α-quartz SiO2, complex of carbon on the silicon site and a vacancy on the oxygen sublattice, charge +1, spin 1/2, about C1 symmetry, nucleus: O with 1 C at 1.27 Å and 1 Si at 1.70 Å, 3.95 Å from the atom with the most spin by r2SCAN on HSE06 geometries (remark: this charge is never the stable one; in a test radical the isotropic part was over 25% off the all-electron value) => isotropic ¹⁷O hyperfine coupling a -4.97 MHz, axial ¹⁷O hyperfine coupling b (A∥ = a + 2b) -1.00 MHz